Calculated properties

Compound & Space group & System & Functional & Remark & Surface energy per unit area [J/m²] \\
\hline
rhombohedral ordered In$_{0.4}$Ga$_{0.6}$P (11-20) surface & #160 & 4.0 Å thick & PET-OMat-S (machine-learned potential) & - & 0.49 \\
orthorhombic BeCd$_2$SSe$_2$ (0 1 0) surface & #44 & 18.4 Å thick & GGA-PBE & - & 0.32 \\
orthorhombic Ti$_2$PtPdSi$_2$ (1 0 0) surface & #31 & 5.7 Å thick & GGA-PBE & - & 2.20 \\
orthorhombic MnFeNi$_2$ (1 1 0) surface & #47 & 8.0 Å thick & DFT-LDA & not the ground state; doubtful: it includes the strain energy of another functional's geometry & 3.28 \\
tetragonal AlCu (1 1 0) surface & #123 & 9.8 Å thick & EAM (force field) & - & 1.43 \\
orthorhombic ordered Ta$_{0.5}$Nb$_{0.5}$P (0 1 0) surface & #25 & 14.9 Å thick & GGA-PBEsol & - & 3.08 \\
hexagonal Ti$_4$CoAlN$_2$ (11-20) surface & #187 & 5.9 Å thick & PET-OMat-S (machine-learned potential) & - & 2.05 \\
orthorhombic TaW (0 1 0) surface & #67 & 4.6 Å thick & r²SCAN & - & 3.00 \\